DFT results

With r²SCAN on HSE06 geometries, we obtain for the gallium-hydrogen pair (Ga<sub>Si</sub>–H<sub>i</sub>) in alpha-quartz SiO<sub>2</sub> (charge +1, spin 1/2, about C1 symmetry, nucleus: Si with 4 O at 1.60 to 1.64 Å, 3.86 Å from the atom with the most spin) (remark: HSE06, which gave the structure, may spread the hole too far; the isotropic part lacks core polarization) an isotropic HFCC of ²⁹Si of 6.53 MHz and an anisotropic ²⁹Si hyperfine constant b (A∥ = a + 2b) of -0.42 MHz.
With DD-r²SCAN, we obtain for W on Al's site in wurtzite AlN (P63mc) (in its lowest form at each charge) (remark: not checked against measurements) a lowest principal value of the elastic dipole tensor for q = +3, E<sub>F</sub> = E<sub>VBM</sub> (positive = expansive) of 1.2 eV, a second-largest principal value of the elastic dipole tensor P<sub>ij</sub> at q = +3 with the Fermi level at the valence band edge (positive sign for expansion) of 1.2 eV and a P<sub>max</sub>(q = +3, E<sub>F</sub> = E<sub>VBM</sub>), largest eigenvalue of the elastic dipole tensor (positive = expansion) of 23.2 eV.
With transition-state theory on r²SCAN+rVV10, we obtain for the reaction Ru(tmm)(CO)3 → Ru(tmm)(CO)2* + CO* (Ru(tmm)(CO)3 = tricarbonyl(trimethylenemethane)ruthenium) at a full inhibitor layer of ethanol (bound by EtOH → C2H5O* + ½ H2; 5.7 per nm²) on bare Ru(0001) (1.57 nm² cell, gas at 10 Pa) (remark: not checked against measurements; from a constrained structure, not a true saddle; the inhibitors move aside, over an unknown barrier; the top may be a constrained point on the way into the layer; with estimated vibrations) a common logarithm of the net per-site reaction rate in s⁻¹ at 150 °C, competition from other reactions ignored of -20.2, a common logarithm of the net per-site reaction rate in s⁻¹ at 250 °C, competition from other reactions ignored of -16.5 and a common logarithm of the net per-site reaction rate in s⁻¹ at 350 °C, competition from other reactions ignored of -14.0.
Calculations on the aqueous equilibrium [Pd(H2O)4]²⁺ + C3H2O4²⁻ ⇌ [Pd(C3H2O4)(H2O)2] + 2 H2O (ligand, in any protonation state: malonate) with ωB97M-V/SMD//B3LYP-D4 with 12 explicit outer waters (remark: this method missed its lab check; the method's mean absolute error on like measurements is 1.8 log units; a structure keeps a stray imaginary mode) yield a log stability constant (log₁₀ K) at 25 °C of 9.6 and a standard Gibbs free energy change for the reaction at 25 °C of -54.8 kJ/mol.
With rev-vdW-DF2, we obtain for CF<sub>2</sub> adsorbate on the clean (111) surface of aluminum (molecular adsorption, coverage 0.91 nm⁻²) (remark: the same calculation in r2SCAN+rVV10 missed its lab check; at best metastable, as a reacted form is lower in r2SCAN+rVV10) an adsorption energy, negative when adsorption is favourable of -1.73 eV.
Calculations on the gas-phase dissociative ionization e⁻ + SiMe2(NEtMe) → SiMe2⁺ + NEtMe + 2 e⁻ with PBE0-D3(BJ)//ωB97X-D3(BJ) (remark: not checked against measurements) yield an E<sub>th</sub> (thermochemical, 0 K) of 10.50 eV.
With HSE06 on r²SCAN+rVV10 geometries, we obtain for silicon-doped ZrO<sub>2</sub> in the polar Pca2_1 phase, Si on 6.25% of cation sites ((111)-oriented film at +1% epitaxial strain, biaxial, one Zr<sub>30</sub>Si<sub>2</sub>O<sub>64</sub> special quasirandom structure, uniform switching in which polar layers become spacers and vice versa) (remark: not checked against measurements; the polar phase is strongly distorted) a polarisation switching barrier of 21.9 meV per formula unit.
Calculations on the gas-phase ion-pair dissociation e⁻ + BClI → BCl⁺ + I⁻ + e⁻ with PBE0-D3(BJ)//ωB97X-D3(BJ) (remark: not checked against measurements) yield an E<sub>th</sub> (thermochemical, 0 K) of 8.97 eV.
Calculations on the initial uptake of PH3 with no inhibitor on bare Si(100), with buckled dimers (p(2×2)) versus amorphous HfO2 with 6.7 OH per nm² (precursor at 10 Pa) with transition-state theory on r²SCAN+rVV10 (no better than guessing on published processes) (remark: this method missed its lab check on sticking probabilities; first steps on ideal surfaces, not a film's selectivity; one patch of a glass that a learned potential made; the limits are for a further step that takes 1 s or no time; this approach missed its lab check on selectivity; uptake on HfO2 may be too low; uptake on bare Si may be too low) yield a lower bound on log10 of the ratio of the uptake rate on bare Si to that on HfO<sub>2</sub> at 400 °C of 5.3, a lower bound on log10 of the ratio of the uptake rate on bare Si to that on HfO<sub>2</sub> at 500 °C of 3.4, a lower bound on log10 of the ratio of the uptake rate on bare Si to that on HfO<sub>2</sub> at 600 °C of 1.6, an upper-bound log10 relative uptake rate on clean, unpassivated Si with respect to HfO<sub>2</sub> at 400 °C of 17.0, an upper-bound log10 relative uptake rate on clean, unpassivated Si with respect to HfO<sub>2</sub> at 500 °C of 15.7 and an upper-bound log10 relative uptake rate on clean, unpassivated Si with respect to HfO<sub>2</sub> at 600 °C of 14.2.
With rev-vdW-DF2, we obtain for the CCHCHC* + O* → CCHCC* + OH* step on the (110) surface of Mo (remark: this method missed its lab check) an activation energy relative to the separately adsorbed reactants of 2.22 eV.
With LDA on r²SCAN geometries, we obtain for the four-layer ABC-stacked (cubic) inclusion on (0001) in Ge (P6<sub>3</sub>/mmc) (for the two interfaces together) (remark: not checked against measurements) a fault energy per unit area of -156 mJ/m².
With HSE06, we obtain for the hydrogen-hydrogen pair (H<sub>i</sub>–H<sub>i</sub>) in 4H-SiC (charge-state-specific ground-state geometry) (remark: the pair may not be bound; not checked against measurements) a defect level E(0/-2) − E<sub>v</sub>, hydrostatic strain with ΔV/V₀ = -1.5% of 2.818 eV, a defect level E(0/-2) − E<sub>v</sub>, hydrostatic strain with ΔV/V₀ = +1.5% of 2.792 eV, a (0/-2) charge transition level above the VBM at -2% biaxial strain in the (001) plane of 2.700 eV, a (0/-2) charge transition level above the VBM at +2% biaxial strain in the (001) plane of 2.708 eV, a defect level E(0/-2) − E<sub>v</sub> in the most stable orientation, uniaxially stressed along [100] to -1% strain of 2.732 eV and a defect level E(0/-2) − E<sub>v</sub> in the most stable orientation, uniaxially stressed along [100] to +1% strain of 2.767 eV.